DFT results

1. KO₃Br(11-20) slab (space group R3m), 14.8 Å film: WC ionization potential 6.46 eV
2. NiTe (space group R-3m), two-dimensional structure, 1 layer: PBE+D3(BJ) density of states within about 0.2 eV of the Fermi level 0.817 states/eV per atom
3. Pd4Se (space group P-421c), (001) surface, 8.5 Å film: LDA work function 5.14 eV
4. SiGe₅N₈ (space group I-4), Oᵢ⁰ defect, 28-atom cell, from the pure elements: MS2 (remark: doubtful: it includes the strain energy of another functional's geometry) formation energy 1.18 eV
5. LiInO2 (space group I41/amd), (110) surface, 6.1 Å film: TPSS electron affinity 3.60 eV
6. low cristobalite (SiO₂), (001) slab, 8.9 Å film: HSE06 ionization potential 9.35 eV [experiment: SiO2 (amorphous): ionisation energy = 9.4 eV]
7. wurtzite InSb (space group P6₃mc), Te_Sb defect, 5.56% Te: PBE lattice constant a 4.723 Å, lattice constant c 7.648 Å, mean distance from the doped site to its 4 nearest neighbours 2.994 Å, change in volume per atom 1.111 %
8. LiOH (space group P4/nmm), Pd_Li defect, under -1% of biaxial strain in the (001) plane, 1 in 8: PBE+D3(BJ) net spin moment of the cell 1 μB, largest spin moment on one atom 0.674 μB
9. PtSSe (space group P-3m1), vanadium incorporated on the Pt sublattice, 1 in 8: PBE+D3(BJ) substitution energy -0.53 eV
10. Hg₂Cs₂Sb₂SeS₅ (space group Cm): LDA mean electron effective mass 0.25 electron masses
11. SnMg₂GeO₆ (space group Cm): MACE-MPA-0 (machine-learned potential) elastic Debye temperature 481.5 K
12. Ge (space group Cmcm), (001) surface, 13.2 Å film, hydrogen-capped: HSE06@PBE ionization potential 4.50 eV
13. PtNiAl3 (space group P3m1): r2SCAN+rVV10 (remark: without LO-TO splitting) highest zone-center phonon frequency 391 cm⁻¹
14. Mo₃WS₅Se₃ (space group Cm), Cr_Mo defect (site 1 of 3), 1 in 6: PBE+D3(BJ) (remark: doubtful) substitution energy 0.73 eV
15. ZrHf₃Se₈, two-dimensional structure: MACE-MPA-0 (machine-learned potential) formation energy -1.35 eV per atom
16. β-AlF₃, Si_Al defect (site 1 of 2), 1 in 6: PBE lattice constant a 7.088 Å, lattice constant b 12.34 Å, lattice constant c 7.336 Å, mean distance from the doped site to its 6 nearest neighbours 1.894 Å, change in volume per atom 2.304 %
17. TiH₂, (111)-cut slab, about 10 Å thick: PBE computed band gap 0.00 eV
18. Ti₂ZrHfSe₈ (space group Pmm2), Nb_Ti defect (site 1 of 2), 1 in 4: r2SCAN (remark: doubtful) net spin moment of the cell 0.111 μB, largest spin moment on one atom 0.037 μB
19. MnCrAs₂, (010)-cut slab, about 12 Å thick (on the ordered crystal's own axes), with Mo for the outermost Cr: PBEsol density of states within about 0.2 eV of the Fermi level 0.780 states/eV per atom, spin polarisation near the Fermi level 11.37 %
20. In₃Se₂S (space group Cm), two-dimensional structure, 2 layers: optB88-vdW computed smallest direct gap 1.225 eV
21. SnNi₂Sc₂(100) slab (space group P4/mbm), 10.5 Å film: PBEsol work function 3.27 eV
22. Al₂PtRu (space group Fm-3m), Cu_Pt defect, 1 in 8: SevenNet-l3i5 (machine-learned potential) substitution energy 1.94 eV
23. beta-GaS (space group P6₃/mmc): PBE+D3(BJ) lattice constant a 3.587 Å, lattice constant c 15.42 Å, density 3.936 g/cm³, mean distance to the nearest neighbour 2.340 Å, mean spacing of the layers 7.708 Å [experiment: a = 3.587 Å (GaS type), density = 3.86 g/cm³ (298 K)]
24. ScInN2 (space group P3m1), (11-20) surface, 3.6 Å film: r2SCAN electron affinity 2.77 eV
25. NbSb₃O₁₀ (space group Cm): PBEsol (remark: doubtful) hole mass (harmonic mean over directions) 2.211 m_e
26. Pd₂Te₂SeS (space group P3m1), v_Pd⁰ defect (next to 6 Te), 36-atom cell: PBE+D3(BJ) density of states within about 0.4 eV of the Fermi level 0.476 states/eV per atom
27. Sc2In (space group P63/mmc): PBE+D2 (remark: doubtful: it includes the strain energy of another functional's geometry) formation energy -0.35 eV per atom
28. KHS(100) slab (space group P2₁/m), 8.4 Å film: HSE06 ionization potential 5.16 eV
29. InAl3AsPSb2 (space group Pmm2): HSE06@PBE computed widest gap near the Fermi level 1.099 eV, computed gap between filled and empty levels 1.099 eV
30. ZnTe: PBE0@PBE computed band gap 2.67 eV [experiment: band gap = 2.25 eV (sphalerite, at Γ)]
31. Ni₂Fe(100) slab (space group I4/mmm), 3.8 Å film: r2SCAN computed band gap 0.00 eV
32. AlGaInAs₃ (space group Imm2): TPSS hole mass (harmonic mean over directions) 0.086 m_e